{"compound": "In5Ir2", "space_group": "C2/c", "method": "LDA", "remark": "doubtful: it includes the strain energy of another functional's geometry", "ΔEf [eV per atom]": -0.13}
{"compound": "SrHI", "space_group": "P4/nmm", "system": "atomically thin sheet, layer count 1", "method": "rVV10", "conduction band minimum below the vacuum level [eV]": 2.65}
{"compound": "CsIBrF", "space_group": "I4/mmm", "method": "r2SCAN+rVV10", "remark": "doubtful", "reciprocal of the direction-averaged inverse hole effective mass [m0]": 1.606}
{"compound": "Sn2PdAu3In3", "space_group": "P3m1", "system": "neutral indium vacancy (V_In) (6-fold site), calculated in a cell of 36 atoms", "method": "PBEsol", "N(E) within ~0.4 eV of EF [states/eV per atom]": 0.377}
{"compound": "Zr3Hf4C7", "space_group": "R-3m", "system": "neutral carbon vacancy (V_C) (site 4 of 4), calculated in a cell of 42 atoms", "method": "r2SCAN+SOC", "N(E) within ~0.4 eV of EF [states/eV per atom]": 0.138}
{"compound": "ZrMoO4", "space_group": "I41/amd", "method": "HSE06", "a [Å]": 4.987, "c-axis lattice parameter [Å]": 9.973, "ρ [g cm⁻³]": 6.727, "average nearest-neighbour interatomic distance [Å]": 2.146, "minimum interatomic distance [Å]": 2.139}
{"compound": "MoCu5", "space_group": "P4/mmm", "system": "(110) surface, 5.4 Å film", "method": "HSE06", "theoretical electronic band gap [eV]": 0.00}
{"compound": "Al4GaAg3Ba2", "space_group": "P-4m2", "system": "magnesium replacing silver (Mg_Ag) (4-fold site), Mg doping level: 16.7%", "method": "PBEsol", "N(E) within ~0.4 eV of EF [states/eV per atom]": 0.568}
{"compound": "Rh6Nb7", "space_group": "R-3m", "method": "SevenNet-0 (machine-learned potential)", "Hill-averaged shear modulus GH [GPa]": 34.06, "isotropic Young's modulus in the Voigt–Reuss–Hill (VRH) scheme [GPa]": 96.70, "c11 [GPa]": 242.6, "c12 [GPa]": 160.1, "c13 [GPa]": 180.3, "c33 [GPa]": 304.1}
{"compound": "TiTe", "space_group": "Pnma", "system": "(100) slab, 10.1 Å slab", "method": "r²SCAN", "average nearest-neighbour interatomic distance [Å]": 2.749, "slab thickness d between the centres of the outermost atoms [Å]": 9.759, "minimum interatomic distance [Å]": 2.688}
{"compound": "CoC4N2H4Cl2", "system": "neutral carbon antisite on the chlorine site (C_Cl) in a sheet, 26-atom simulation cell, with respect to the elemental phases", "method": "PBEsol", "remark": "doubtful", "E_f [eV]": 4.64}
{"compound": "Zr2N2Te", "space_group": "P-3m1", "system": "Nb substituting for Zr, 1 in 12", "method": "r²SCAN", "substitution energy [eV]": 2.12}
{"compound": "Nb3B4", "space_group": "C2/m", "system": "carbon replacing boron (C_B) (3-fold site), 1-in-20 replacement", "method": "r²SCAN", "N(E) within ~0.4 eV of EF [states/eV per atom]": 0.302}
{"compound": "Zn2Cd3MgTe5Se", "space_group": "Cm", "method": "HSE06", "ΔEf [eV per atom]": -0.67}
{"compound": "Sn2AuSb", "space_group": "R-3m", "system": "(10-10) slab, 4.8 Å slab", "method": "PBEsol", "average nearest-neighbour interatomic distance [Å]": 2.771, "slab thickness d between the centres of the outermost atoms [Å]": 4.986, "minimum interatomic distance [Å]": 2.678}
{"compound": "GaAl7Sb8", "space_group": "P3m1", "system": "Ti substituting for Al (site 3 of 7), 1 in 21", "method": "r²SCAN", "substitution energy [eV]": 1.02}
{"compound": "AgAu2SrGe", "space_group": "Imm2", "system": "(010) slab, 9.0 Å slab", "method": "PBEsol", "surface energy [J m-2]": 0.84}
{"compound": "TaRb2SCl5", "space_group": "I4mm", "system": "arsenic replacing sulfur (As_S), 1-in-4 replacement", "method": "r²SCAN", "total magnetic moment per cell [μ_B]": 1, "maximum local spin moment [μ_B]": 0.404}
{"compound": "TaSiC2", "space_group": "Cm", "system": "Ge substituting for Si (site 1 of 2), 1 in 12", "method": "PBEsol", "N(E) within ~0.4 eV of EF [states/eV per atom]": 0.320}
{"compound": "OsFeMn10", "space_group": "P1", "method": "HSE06", "theoretical electronic band gap [eV]": 0.00}
{"compound": "Mo2WS6", "space_group": "Cm", "system": "atomically thin sheet, layer count 1", "method": "HSE06+D3(BJ)", "ionization potential (IP) [eV]": 6.29}
{"compound": "VTi2O4", "space_group": "Fdd2", "system": "(100) slab, 11.8 Å slab", "method": "SevenNet-l3i5 (machine-learned potential)", "surface energy [J m-2]": 1.11}
{"compound": "AlWNbTi", "space_group": "F-43m", "method": "PBEsol", "ΔEf [eV per atom]": -0.18}
{"compound": "GaAgSc2", "space_group": "P4/mmm", "system": "(110) slab, 7.0 Å slab", "method": "r²SCAN", "surface energy [J m-2]": 1.28}